Computed values

* (101) surface of α-cristobalite SiO2 with 4.9 Q³ silanols/nm², band of the torsion of OH bonded to Si (one mode per cell) at the reacting site after the step Mg-O-H* + HfCl4 → Mg-O-HfCl3* + HCl (earlier: MgCp2 binds at O-H and loses Cp as CpH, then H2O replaces the grafted group's Cp with OH, releasing CpH), supercell cross-section 1.6 nm²: r2SCAN+rVV10 (remark: not checked against measurements; the product may have lower forms; less sure, as it couples to atoms that were held) per-cell infrared absorption intensity for light polarized normal to the surface 0.1 km/mol
* adsorbate-free Ru(0001), band of the antisymmetric deformation of CH3 bonded to Si (mixed with the antisymmetric deformation of CH3 bonded to Ru and Si; 2 modes per cell) at the reacting site after the step SiHMe3 → SiMe3* + H*, supercell cross-section 1.0 nm²: GGA-PBEsol (remark: not checked against measurements; the product may have lower forms) per-cell infrared absorption intensity for light polarized normal to the surface 0.1 km/mol
* adsorbate-free Ir(111), band of the symmetric C-H stretch of CH3 bonded to Si (2 modes per cell) at the reacting site after the step SiMe3* → SiMe2* + Me* (earlier: SiMe3(NMe2) dissociates at its bond to NMe2), supercell cross-section 1.0 nm²: GGA-PBEsol (remark: not checked against measurements; the product may have lower forms) per-cell infrared absorption intensity for light polarized normal to the surface 1.2 km/mol
* otherwise H-passivated (110) surface of Si, band of the Si-H stretch of SiH bonded to three Si (the higher in wavenumber of 2 such; one mode per cell) at the reacting site after the step H2O(g) → OH* + H* (at two bonded surface atoms (bare Si and bare Si)), supercell cross-section 1.3 nm²: rev-vdW-DF2 (remark: not checked against measurements; the product may have lower forms) per-cell infrared absorption intensity for light polarized normal to the surface 9.5 km/mol
* β-Si3N4(0001) with surface densities of 6.0 nm⁻² for NH2 and 6.0 nm⁻² for NH, band of the skeletal bend at C bonded to O and Ru (mixed with the skeletal bend at Ru bonded to six C and N; the higher in wavenumber of 2 such; one mode per cell) at the reacting site after the step Ru(chd)(CO)3 → Ru(chd)(CO)2* + CO (chd = 1,3-cyclohexadiene), supercell cross-section 1.5 nm²: r2SCAN+rVV10 (remark: not checked against measurements; the product may have lower forms; less sure, as it couples to atoms that were held) per-cell infrared absorption intensity for light polarized normal to the surface 0.0 km/mol
* hydroxylated α-Al2O3(0001) surface with 15.3 bridging OH groups per nm², band of the bend of OH bonded to two Al (the lower in wavenumber of 2 such; 2 modes per cell) at the reacting site before the step O-H* + RuCp2 → O-Ru(C5H5)* + CpH, supercell cross-section 1.4 nm²: rev-vdW-DF2 (remark: not checked against measurements; less sure, as it couples to atoms that were held) per-cell infrared absorption intensity for light polarized normal to the surface 3.3 km/mol
* amorphous InGaZnO4 with 6.9 OH/nm², band of the symmetric Al-C stretch of CH3 bonded to Al (mixed with the rock of CH3 bonded to Al; one mode per cell) at the reacting site before the step O-H* + O-AlMe2* → (O)2AlMe* + CH4 (earlier: AlMe3 monomer binds at O-H and loses Me as CH4), supercell cross-section 1.2 nm²: GGA-PBEsol (remark: not checked against measurements; one small patch, and a learned potential made the glass; rough, from few k-points) integrated IR absorption intensity per cell, summed over both in-plane polarisations 71 km/mol
* adsorbate-free Mo(110), band of the symmetric Mo-C stretch of C bonded to three Mo, O and Ru (mixed with the skeletal bend at C bonded to three Mo, O and Ru; symmetric Ru-C stretch of C bonded to three Mo, O and Ru; the higher in wavenumber of 2 such; one mode per cell) at the reacting site after the step Ru(dmbd)(CO)3 → Ru(dmbd)(CO)2* + CO* (dmbd = 2,3-dimethylbutadiene), supercell cross-section 1.1 nm²: rev-vdW-DF2 (remark: not checked against measurements; the product may have lower forms) per-cell infrared absorption intensity for light polarized normal to the surface 13 km/mol